{"compound": "cubic Cu2P", "space_group": "Fm-3m, cubic", "method": "r2SCAN", "imaginary part of the dielectric constant due to interband transitions at 3 eV": 1.8, "imaginary part of the dielectric constant due to interband transitions at 5 eV": 9.5}
{"compound": "monoclinic LiO13V6", "space_group": "C2/m, monoclinic", "method": "r²SCAN+U", "imaginary part of the dielectric constant due to interband transitions at 3 eV": 1.6, "imaginary part of the dielectric constant due to interband transitions at 5 eV": 6.4}